Computed values

[SCAN+rVV10] Al₁₂Mo (Im3̄), beryllium dopant on an aluminum site, 1 in 48 (remark: doubtful): near-Fermi-level density of states (DOS, window half-width ≈ 0.4 eV) = 0.326 states/eV per atom
[optPBE-vdW] W₄V₉ (R3̄m), neutral tungsten vacancy defect (15-fold site), 52-atom cell: near-Fermi-level density of states (DOS, window half-width ≈ 0.4 eV) = 0.995 states/eV per atom
[r2SCAN+rVV10] MgScS2 (R-3m), neutral Mg vacancy, 28-atom cell: near-Fermi-level density of states (DOS, window half-width ≈ 0.4 eV) = 0.375 states/eV per atom
[DFT-r2SCAN] InAl5P4Sb2 (P3m1), neutral In-on-P antisite (site 4 of 4), 48-atom cell: near-Fermi-level density of states (DOS, window half-width ≈ 0.4 eV) = 0.141 states/eV per atom
[DFT (LDA)] Ca2Ir4ZnGa3 (P-4m2), neutral Ga vacancy (4-fold site), 30-atom cell: near-Fermi-level density of states (DOS, window half-width ≈ 0.4 eV) = 0.558 states/eV per atom
[DFT-PBEsol] FeMn₇ (Fm3̄m), neutral manganese vacancy defect (next to 12 Mn), 32-atom cell: near-Fermi-level density of states (DOS, window half-width ≈ 0.4 eV) = 1.405 states/eV per atom, spin polarisation of the electronic states near the Fermi level = -5.73 %
[r2SCAN+D3(BJ)] Sn₂Pd (Fm3̄m), neutral antisite tin on the palladium sublattice, 24-atom cell (remark: doubtful): near-Fermi-level density of states (DOS, window half-width ≈ 0.4 eV) = 0.448 states/eV per atom
[HSEsol] InLa₄Ge (P2₁/m): near-Fermi-level density of states (DOS, window half-width ≈ 0.4 eV) = 0.830 states/eV per atom
[r2SCAN+rVV10] CoIr₂Mn (P4/mmm), iron dopant on a manganese site, 1 in 8 (remark: doubtful: the run may have ended in a false, metastable or unconverged electronic or spin state): near-Fermi-level density of states (DOS, window half-width ≈ 0.4 eV) = 0.989 states/eV per atom, spin polarisation of the electronic states near the Fermi level = 12.08 %, total spin moment ms of the cell = 42.27 μ_B, maximum local spin moment = 3.323 μ_B
[HISS] Mo₃Nb₂Si₁₀ (Fmmm), neutral antisite silicon on the molybdenum sublattice (site 1 of 2), 45-atom cell: near-Fermi-level density of states (DOS, window half-width ≈ 0.4 eV) = 0.157 states/eV per atom
[DFT (LDA)] Pd₂Si (P4/nmm), germanium dopant on a silicon site, 1 in 8: near-Fermi-level density of states (DOS, window half-width ≈ 0.4 eV) = 0.191 states/eV per atom
[DFT-r2SCAN] MoV (Pm3̄m), hafnium dopant on a vanadium site, 1 in 16: near-Fermi-level density of states (DOS, window half-width ≈ 0.4 eV) = 0.868 states/eV per atom
[DFT-PBEsol] Ir₂PuSi₂ (P4/nmm) (remark: not the ground state): near-Fermi-level density of states (DOS, window half-width ≈ 0.4 eV) = 1.670 states/eV per atom, spin polarisation of the electronic states near the Fermi level = 70.94 %, maximum local spin moment = 4.764 μ_B
[HSEsol] D022 Pd₃Ta, niobium dopant on a tantalum site, 1 in 9: near-Fermi-level density of states (DOS, window half-width ≈ 0.4 eV) = 0.278 states/eV per atom
[DFT-r2SCAN] K2NbRuO6 (Fm-3m), neutral Nb vacancy, 40-atom cell (remark: doubtful): near-Fermi-level density of states (DOS, window half-width ≈ 0.4 eV) = 0.285 states/eV per atom
[AM05] In₆AuNiPt₄La₆ (P6̄2m): near-Fermi-level density of states (DOS, window half-width ≈ 0.4 eV) = 0.658 states/eV per atom
[r2SCAN+SOC] ordered NbAs₀.₁₂₅P₀.₈₇₅ (Amm2), carbon dopant on a phosphorus site (site 3 of 5), 1 in 14: near-Fermi-level density of states (DOS, window half-width ≈ 0.4 eV) = 0.329 states/eV per atom
[DFT-PBEsol] TiCuAl5 (R3m): near-Fermi-level density of states (DOS, window half-width ≈ 0.4 eV) = 0.576 states/eV per atom
[DFT-PBEsol] Sn₄AlAg₃Ca₂ (C222), germanium dopant on a tin site (site 3 of 3), 1 in 12: near-Fermi-level density of states (DOS, window half-width ≈ 0.4 eV) = 0.225 states/eV per atom
[DFT-PBEsol] xifengite (Fe₅Si₃), palladium dopant on a silicon site, 16.7% Pd: near-Fermi-level density of states (DOS, window half-width ≈ 0.4 eV) = 0.834 states/eV per atom, spin polarisation of the electronic states near the Fermi level = -41.07 %, total spin moment ms of the cell = 18.78 μ_B, maximum local spin moment = 2.506 μ_B
[DFT-r2SCAN] AgRh₂Si (P4/mmm), germanium dopant on a silicon site, 1 in 8: near-Fermi-level density of states (DOS, window half-width ≈ 0.4 eV) = 0.451 states/eV per atom
[DFT-PBEsol] NiCuAl3 (R3m): near-Fermi-level density of states (DOS, window half-width ≈ 0.4 eV) = 0.373 states/eV per atom
[DFT-HSE06] Co₁₅InMn₈Si₈ (F4̄3m): near-Fermi-level density of states (DOS, window half-width ≈ 0.4 eV) = 0.182 states/eV per atom, spin polarisation of the electronic states near the Fermi level = 63.44 %, maximum local spin moment = 3.590 μ_B
[r2SCAN+SOC] InCu₅ (P6̄2m), lead dopant on an indium site, 1 in 6: near-Fermi-level density of states (DOS, window half-width ≈ 0.4 eV) = 0.291 states/eV per atom